Calculated properties

The band of the O-H stretch of weakly hydrogen-bonded OH bonded to two Al (one mode per cell) at the reacting site after the step O-H* + O-HfCl3* → (O)2HfCl2* + HCl (earlier: HfCl4 binds at O-H and loses Cl as HCl) on hydroxylated α-Al2O3(0001) surface with 15.3 bridging OH groups per nm² (in-plane cell area of 1.4 nm²) was studied in rev-vdW-DF2 (remark: not checked against measurements; the product may have lower forms), where its infrared intensity (per cell, field normal to the surface) equals 98 km/mol. The band of the rock of NH2 bonded to Si (one mode per cell) at the reacting site before the step N-H* + SiH3(NiPr2) → N-SiH3* + HNiPr2 on β-Si3N4(0001) with 6.0 NH2 and 6.0 NH per nm² (1.5 nm² cell) was studied in r2SCAN+rVV10 (remark: not checked against measurements; less sure, as it couples to atoms that were held), where its infrared intensity (per cell, field normal to the surface) equals 0.1 km/mol. The band of the rock of CH3 bonded to N (the 3rd highest in wavenumber of 3 such; 4 modes per cell) at the reacting site before the step O-H* + O-Hf(C5H5)(NMe2)2* → (O)2Hf(C5H5)(NMe2)* + HNMe2 (earlier: HfCp(NMe2)3 binds at O-H and loses NMe2 as HNMe2) on amorphous SiO2 with 4.1 OH per nm² (1.5 nm² cell) was studied in PBEsol (remark: not checked against measurements; one small patch, and a learned potential made the glass; rough, from few k-points), where its infrared intensity (per cell, summed over both in-plane directions) equals 9.1 km/mol. Within rev-vdW-DF2, the band of the rock of CH3 bonded to Si (mixed with the wag of SiH2 bonded to C and Ge; 2 modes per cell) at the reacting site after the step SiH3CH3(g) → SiH2CH3* + H* (at the two atoms of one dimer (bare Si and bare Ge)) on clean, 2×1-reconstructed (001) face of silicon (in-plane cell area of 2.4 nm²) (remark: not checked against measurements; the product may have lower forms) is found to have an infrared intensity (per cell, field normal to the surface) of 99 km/mol. Within r2SCAN+rVV10, the band of the bend of OH bonded to Ge (4 modes per cell) at the reacting site before the step O-H* + HfCl4 → O-HfCl3* + HCl on Ge(100)-(2×1), with one OH and one H on each dimer, and every OH on the same side of the row (1.3 nm² cell) (remark: not checked against measurements; this method's intensities are noisy on Si and Ge, and weak ones by twofold or more) is found to have an infrared intensity (per cell, field normal to the surface) of 170 km/mol. The band of the symmetric Ru-O stretch of O bonded to three Ru (2 modes per cell) at the reacting site after the step O2 → O* + O* (O2 dissociates at its O-O bond) on clean Ru(0001) (in-plane cell area of 1.0 nm²) was studied in rev-vdW-DF2 (remark: not checked against measurements; the product may have lower forms), where its infrared intensity (per cell, field normal to the surface) equals 7.4 km/mol. Within PBEsol, the band of the bend of OH bonded to Al (mixed with the Al-O stretch of OH bonded to Al; torsion of OH2 bonded to Al; the lower in wavenumber of 2 such; 7 modes per cell) on AlN(0001) with H2O on one quarter of the topmost Al atoms and OH on all the others (in-plane cell area of 1.0 nm²) (remark: not checked against measurements; the slab has an unscreened polarization field; rough, from few k-points) is found to have an infrared intensity (per cell, summed over both in-plane directions) of 650 km/mol.